Calculated properties

Mg₅In₂Al (space group I4/mmm) | r²SCAN | first-neighbor distance r(Mg–Al) 3.07 Å | shortest Mg–Mg bond length 3.07 Å | first-neighbor distance r(Mg–In) 3.15 Å